Calculated properties

GGA-PBE run on Sn4Sr2PbBaO12 [P4/mmm, #123] finished: mean electron effective mass = 0.19 m_e
DFT-LDA run on AlAsO4 (aluminium arsenate) [I-4, #82] finished: mean electron effective mass = 0.62 m_e
GGA-PBE run on Li2TaNbO6 [R-3] finished: mean electron effective mass = 0.63 m_e
GGA-PBEsol run on ZrSc2BaO6 [Pmc21, #26] finished: mean electron effective mass = 1.38 m_e
r2SCAN meta-GGA run on ordered InP0.75Sb0.25 [P-43m, #215] finished: mean electron effective mass = 0.04 m_e
r2SCAN+D3(BJ) run on ordered Sb2Se1.5Te1.5 [C2/m, #12], isolated sheet, 1L nanosheet finished: mean electron effective mass = 0.12 m_e
GGA-PBE run on AlGaSb2 [Pmn21] finished: mean electron effective mass = 0.03 m_e
GGA-PBEsol run on Li4Mg4AsP3 [P-43m] finished: mean electron effective mass = 0.30 m_e
PBE+D3(BJ) run on Ga3In3S2Se4 [Cm, #8] finished: mean electron effective mass = 0.11 m_e
WC run on In3ScO6 [R3, #146] finished: mean electron effective mass = 0.27 m_e
DFT-LDA run on SnPbO2 [P4mm, #99], isolated sheet, 2 monolayers finished: mean electron effective mass = 0.39 m_e
PBEsol+D3(BJ) run on Ca8Bi4SO [Cmmm] finished: mean electron effective mass = 0.20 m_e
r2SCAN meta-GGA run on SnHf2GeO8 [Immm, #71] finished: mean electron effective mass = 0.36 m_e
DFT-LDA run on BiAsSe2Te [R3m, #160], isolated sheet, 3 monolayers finished: mean electron effective mass = 0.09 m_e
TPSS run on InAlN2 [P3m1] finished: mean electron effective mass = 0.13 m_e
GGA-PBE run on GaAl3Sc4O12 [R3, #146] (remark: doubtful) finished: mean electron effective mass = 1.52 m_e
GGA-PBEsol run on BiSbSTe2 [Cm] (remark: doubtful: the gap is so narrow that the bands may be inverted) finished: mean electron effective mass = 0.27 m_e
WC run on ordered Na0.75Li0.25H [Pm-3m, #221] finished: mean electron effective mass = 0.63 m_e
PBE+D3(BJ) run on MoWSSe3 [Cm, #8], isolated sheet, 2 monolayers (remark: doubtful) finished: mean electron effective mass = 1.05 m_e
PBE+D3(BJ) run on ordered Sn0.75Ge0.25Se2 [P-3m1, #164], isolated sheet, 2 monolayers (remark: doubtful: the gap is so narrow that the bands may be inverted) finished: mean electron effective mass = 0.33 m_e
PBE+D3(BJ) run on Sn3S5Se [Cm, #8], isolated sheet, 1L nanosheet (remark: doubtful) finished: mean electron effective mass = 0.37 m_e
DFT-LDA run on TiHfPbSrO6 [I-4, #82] finished: mean electron effective mass = 0.78 m_e
GGA-PBE run on Al2GaInSc2N6 [Amm2, #38] finished: mean electron effective mass = 0.31 m_e
rev-vdW-DF2 run on SnGe3AsS2Cl [Pm, #6] finished: mean electron effective mass = 0.39 m_e